PBEsol ΔSCF on r2SCAN+rVV10 geometries run on amorphous HfO2 with 6.7 OH per nm², surface Hf atom (bonded to 6 O, and to O of the adsorbate; 3.0 Å below the adsorbate-free surface's top heavy atom) beside intact adsorbed H2O2, coverage 0.84 per nm² (remark: its lab check passed, but had no case like this; one small patch, and a learned potential made the glass; its calibration, in a metal, may not carry over; less sure for a transition metal in a compound) finished: core-level Hf 4f7/2 binding energy (from the vacuum level of the adsorbate-free surface, calibrated to one measured line) = 20.52 eV
r2SCAN+rVV10 run on bare Ir(111) slab, Br atom (bonded to 3 Ir of the surface) of adsorbed atomic Br, coverage 0.98 per nm² finished: bond length Br-Ir (to the surface) = 2.59 Å, height above the adsorbate-free surface's top heavy atom = 2.0 Å
PBEsol ΔSCF on r2SCAN+rVV10 geometries run on bare Al(111) slab, surface Al atom (bonded to 9 Al, and to Hf of the adsorbate; level with the adsorbate-free surface's top heavy atom; one of 3 alike) beside the adsorbed product of the step HfCl4 → HfCl3* + Cl*, coverage 0.91 per nm² (remark: its lab check passed, but had no case like this; the product may have lower forms) finished: core-level Al 2p3/2 binding energy (from the Fermi level, calibrated to one measured line) = 72.51 eV, core-level Al 2p3/2 binding-energy shift (relative to the substrate's own line) = -0.13 eV
HSE06 ΔSCF on r2SCAN geometries run on amorphous In-Ga-Zn oxide (In:Ga:Zn = 3:1:2), O atom (neighbours Ga at 1.86 Å (which has 3 O), Zn at 1.89 Å (4 O), In at 2.12 Å (5 O); 2.38 Å from the defect) at an O vacancy holding one H (charge -1; as H on metal; the missing O was bonded to 2 In and 1 Ga; nearest metals In at 2.0 Å, In at 2.3 Å, Ga at 2.4 Å, Ga at 3.0 Å and Zn at 3.5 Å) (remark: not checked against measurements; a learned potential made the glass; metals trap two of the electrons, and in HSE06 such forms are almost never as stable as charge +1; without the cell's charged background, about 0.2 eV higher per unit of positive charge) finished: core-level O 1s binding-energy shift (relative to its element's mean in the defect-free film) = -0.43 eV
optB86b-vdW run on a parallel bilayer of WSe2 in AbA AbA stacking, at -1% biaxial strain, sites lettered from the bottom, anions in capitals (remark: not checked against measurements; sensitive to the choice of valence shells) finished: energy relative to AbA BcB stacking = 68.36 meV per unit cell, interlayer spacing between the facing atomic planes = 3.799 Å
ωB97X-D3(BJ) run on gaseous NbFCl2, name: dichlorofluoroniobium finished: harmonic wavenumber (mode 1 of 6 in ascending order) = 92 cm-1, harmonic wavenumber (mode 2 of 6 in ascending order) = 101 cm-1, harmonic wavenumber (mode 3 of 6 in ascending order) = 102 cm-1, harmonic wavenumber (mode 4 of 6 in ascending order) = 405 cm-1, harmonic wavenumber (mode 5 of 6 in ascending order) = 411 cm-1, harmonic wavenumber (mode 6 of 6 in ascending order) = 704 cm-1
a collision-limit estimate on PBE0-D3(BJ) run on gas-phase reaction CoCp(chd) → Co(chd) + Cp, chd: 1,3-cyclohexadiene (remark: not checked against measurements; a ground state's spin is unsure) finished: log10 of an upper bound on the high-pressure rate constant in s⁻¹ (200 °C) = -22.2, log10 of an upper bound on the high-pressure rate constant in s⁻¹ (300 °C) = -14.6, log10 of an upper bound on the high-pressure rate constant in s⁻¹ (400 °C) = -9.3
r2SCAN meta-GGA run on MoC in P-6m2, slip by 1/3[2-1-10] on (01-11) finished: slip vector length = 2.912 Å